La₂MgFe₂ (space group Cmmm) by r2SCAN => C11 73.5 GPa, C12 30.5 GPa, C13 38.2 GPa, C22 65.1 GPa, C23 22.5 GPa, C33 56.2 GPa
ordered Ta₀.₂₅Nb₀.₇₅C (space group Cmmm) by r2SCAN => Ta 5d orbital occupancy per atom 3.6, Nb 4d orbital occupancy per atom 3.9, C 2p orbital occupancy per atom 3.3, occupied C 2p band centre relative to EF -4.65 eV